## monoclinic ZrO2 (space group #14), tantalum interstitial (Ta(i))
r2SCAN meta-GGA results
remark: the spin is unsure; a lower state may be missing
no. of unpaired electrons for defect charge +5: 0.0
no. of unpaired electrons for defect charge +4: 1
no. of unpaired electrons for defect charge +3: 0.0
no. of unpaired electrons for defect charge +2: 1
no. of unpaired electrons for defect charge +1: 0.0
m_loc(Ta), q = +4, PAW-sphere projection: 0.44 Bohr magnetons